Calculated properties

| compound | space group | case | functional | remark | effective mass of electrons [m₀] |
|---|---|---|---|---|---|
| Lu₂H₂ClI₃ | No. 156 | - | LDA | - | 0.67 |
| FrCsPtH₂ | No. 129 | 4/4 superlattice | r²SCAN | - | 0.41 |
| SrLaCuSTe₂ | No. 63 | - | PBEsol | - | 0.60 |
| B₂AsP | No. 115 | 3/3 superlattice | r²SCAN | - | 0.33 |
| MoWN₄ | No. 187 | 1/1 superlattice | optB86b-vdW | - | 0.93 |
| CaMgSbH | No. 187 | - | r²SCAN | - | 0.28 |
| NiPtO₄ | No. 164 | 3/3 superlattice | rVV10 | doubtful: the gap is so narrow that the bands may be inverted | 1.23 |
| SnPbSb₂O₄ICl | No. 8 | 2/2 superlattice | HSE06 | doubtful: the result may have an error that comes from the set-up or the analysis | 0.41 |
| NaCaCl3 | R3c | - | r²SCAN | - | 0.43 |
| NaCuMnTe₂ | No. 156 | - | BEEF-vdW | doubtful | 2.21 |
| SnPbMg₂Se₂Te₂ | No. 156 | 2/2 superlattice | SG4 | doubtful | 0.32 |
| K₆OSe₂ | No. 164 | - | AM05 | - | 0.30 |